formula & space group & method & calculated Kane parameter Ep for the transition across the lowest direct bandgap [eV] \\
\hline
β-Li3TaO4 & C2/c & r²SCAN+rVV10 & 0.01 \\